Calculated properties

orthorhombic La3InO6 in Cmc2_1, (221) face by DFT (r2SCAN) -> surface energy σ 0.93 J m⁻²